Task: estimate the transition-state theory on r2SCAN+rVV10 result for bis(cyclopentadienyl)dimethylhafnium adsorbed on a full inhibitor layer of pyridine (bound by pyridine → pyridine*; 2.5 per nm²), less one molecule per cell, on bare ruthenium(0001) (in-plane cell area 1.57 nm², pressure of the gas 10 Pa) (remark: not checked against measurements; with estimated vibrations).
Answer: log10 of the equilibrium fractional coverage by the intact molecule, ignoring reactions (250 °C) 0.0